## Pt2Ni5 (space group C2/m), (100) surface, 4.0 Å film
PBEsol+DMFT results
largest lasting moment of a d shell in the paramagnet: 0.672 μB
largest instantaneous moment of a d shell: 1.065 μB
mass enhancement of the quasiparticles: 3.041

## gamma2-Mn$_{5}$Al$_{8}$, W on the Mn site (W$_\text{Mn}$) (next to 7 Al and 5 Mn), substitution level 1/10
PBEsol+DMFT results
largest lasting moment of a d shell in the paramagnet: 2.260 μB
largest instantaneous moment of a d shell: 2.837 μB

## cubic Si$_{3}$N$_{4}$, Pd on the Si site (Pd$_\text{Si}$) (6-fold site), Pd doping level: 4.17%
PBEsol+DMFT results
largest lasting moment of a d shell in the paramagnet: 0.000 μB
largest instantaneous moment of a d shell: 1.074 μB

## PdGaF$_{6}$ (space group P$\bar{1}$)
PBEsol+DMFT results
largest lasting moment of a d shell in the paramagnet: 0.897 μB
largest instantaneous moment of a d shell: 1.155 μB

## MgY$_{2}$MnB (space group P4/mmm)
PBEsol+DMFT results
largest lasting moment of a d shell in the paramagnet: 2.746 μB
largest instantaneous moment of a d shell: 3.107 μB

## fluorite-type CoSi2 (space group Fm-3m)
PBEsol+DMFT results
largest lasting moment of a d shell in the paramagnet: 0.060 μB
largest instantaneous moment of a d shell: 1.274 μB

## SmRu$_{2}$Ge$_{2}$(100) surface (space group I4/mmm), film thickness 4.2 Å
PBEsol+DMFT results
largest lasting moment of a d shell in the paramagnet: 0.317 μB
largest instantaneous moment of a d shell: 1.538 μB
mass enhancement of the quasiparticles: 1.332

## HfTiSnS6 (space group P3m1), neutral Sn antisite on the Ti site, 36 atoms/cell
PBEsol+DMFT results
largest lasting moment of a d shell in the paramagnet: 0.065 μB
largest instantaneous moment of a d shell: 1.413 μB

## MgFe$_{2}$O$_{4}$ (space group P2/m)
PBEsol+DMFT results
largest lasting moment of a d shell in the paramagnet: 4.621 μB
largest instantaneous moment of a d shell: 4.656 μB

## MoPt$_{7}$N$_{16}$ (space group P$\bar{1}$), two widely spaced dopants
PBEsol+DMFT results
largest lasting moment of a d shell in the paramagnet: 1.941 μB
largest instantaneous moment of a d shell: 2.364 μB

## RuCuAl (space group F$\bar{4}$3m), Mo on the Ru site (Mo$_\text{Ru}$), Mo doping level: 25%
PBEsol+DMFT results
largest lasting moment of a d shell in the paramagnet: 0.511 μB
largest instantaneous moment of a d shell: 1.886 μB

## CoTi$_{2}$Se$_{4}$, (110) thin film, ≈10 Å thick, Se → S substitution at the outermost Se sites
PBEsol+DMFT results
largest lasting moment of a d shell in the paramagnet: 1.256 μB
largest instantaneous moment of a d shell: 1.679 μB

## FePtPdNi$_{5}$ (space group P4/mmm)
PBEsol+DMFT results
largest lasting moment of a d shell in the paramagnet: 2.593 μB
largest instantaneous moment of a d shell: 2.794 μB

## Fe2Co3NiPd2 (space group P-1)
PBEsol+DMFT results
largest lasting moment of a d shell in the paramagnet: 2.231 μB
largest instantaneous moment of a d shell: 2.605 μB

## Ca2SrFeO6 (space group I4/m)
PBEsol+DMFT results
largest lasting moment of a d shell in the paramagnet: 2.812 μB
largest instantaneous moment of a d shell: 3.088 μB

## YMn2Ge2 (space group #69)
PBEsol+DMFT results
largest lasting moment of a d shell in the paramagnet: 2.238 μB
largest instantaneous moment of a d shell: 2.796 μB